compound & space group & system & functional & result & experiment \\
\hline
RbScO2 & P63/mmc & -1% uniaxial strain along [1-100] & HSE06 & calculated direct gap Eg,dir 5.533 eV; energy difference ΔE with respect to the unstrained lattice 0.940 meV per atom; applied uniaxial stress (σ > 0 for tension) -2.068 GPa & - \\
BaHgF4 & P4/mmm & - & HSE12s & calculated direct gap Eg,dir 4.744 eV; median photon energy hν for optical transitions 14.26 eV & - \\
YInSe3 & P3m1 & - & LDA & calculated direct gap Eg,dir 0.756 eV & - \\
SnSi5 & C2/m & - & HSE06 & calculated direct gap Eg,dir 0.908 eV; hole conductivity effective mass (directional harmonic mean) 0.195 m₀; GH 57.76 GPa; Young's modulus E in the Hill approximation 141.4 GPa; Poisson's ratio (Hill) 0.224; Vickers hardness HV from an empirical formula 8.722 GPa & - \\
CaCl2 (calcium chloride) & P42/mnm & - & HSE06@PBE & calculated direct gap Eg,dir 6.987 eV & CaCl2 (Pnnm): band gap 10.5 eV (single crystal, XPS and quantum yield) \\
In4AlGaP2As4 & Cm & +1.5% isotropic strain within the (001) plane & r2SCAN+SOC & calculated direct gap Eg,dir 0.361 eV & - \\
Cs2ZnCl4 (cesium tetrachlorozincate) & I4/mmm & - & r2SCAN+D3(BJ)-ATM & calculated direct gap Eg,dir 4.269 eV & - \\
Lu3GaO6 & Cmc21 & P = 12 GPa & PBEsol0 & calculated direct gap Eg,dir 6.073 eV & - \\